At the HSE06 level, the (100) surface plane of Nb2Ti3C5 (niobium titanium carbide) [No. 12] (film 4.4 angstroms in thickness) (remark: doubtful: it includes the strain energy of another functional's geometry) shows a surface energy σ of 4.22 J/m^2. At the PET-OMat-S (machine-learned potential) level, the (001) surface of YAgSe2 [P212121] (20.4 Å film) shows a surface energy σ of 0.38 J/m^2. According to r2SCAN+SOC, the Sc3CAs (100) surface [No. 63] (film 3.5 angstroms in thickness) (remark: doubtful: it includes the strain energy of another functional's geometry) has a surface energy σ of 1.37 J/m^2. According to r2SCAN+D3(BJ), the (100) surface plane of BiBO3 (bismuth orthoborate) [No. 14] (film 12.4 angstroms in thickness) has a surface energy σ of 0.37 J/m^2. According to GAM, the (11-20) surface plane of MgZn3Te4 (magnesium zinc telluride) [No. 156] (film 4.3 angstroms in thickness) (remark: doubtful: it includes the strain energy of another functional's geometry) has a surface energy σ of 0.13 J/m^2. At the PBEsol level, the Ti3Ir2CuGaAl2 (010) surface [No. 38] (film 12.4 angstroms in thickness) shows a surface energy σ of 2.61 J/m^2. According to r2SCAN, the (100) surface of Ba2HfS2Se2 [I4/mmm] (9.8 Å film) has a surface energy σ of 0.54 J/m^2. At the PET-OMat-S (machine-learned potential) level, the (10-11) surface plane of V7W6 intermetallic [No. 166] (film 12.6 angstroms in thickness) shows a surface energy σ of 2.81 J/m^2. According to EAM (force field), the (110) surface of PtPd5Ag4 [P4/mmm] (7.9 Å film) has a surface energy σ of 1.40 J/m^2. According to PBEsol, the (100) surface plane of Rh3Sn4 intermetallic [No. 12] (film 18.8 angstroms in thickness) has a surface energy σ of 1.67 J/m^2. At the HSE06 level, the (110) surface plane of Hf3GaN (hafnium gallium nitride) [No. 63] (film 9.5 angstroms in thickness) (remark: doubtful: it includes the strain energy of another functional's geometry) shows a surface energy σ of 2.35 J/m^2. According to PBEsol, the (110) surface plane of Ni2B (dinickel boride) [No. 225] (film 8.5 angstroms in thickness) has a surface energy σ of 2.43 J/m^2.